M08-HX gives TiSi₃C₄ (P3m1) (uniaxial strain ε = +2.4% along [1-100]) a calculated smallest direct gap of 4.441 eV.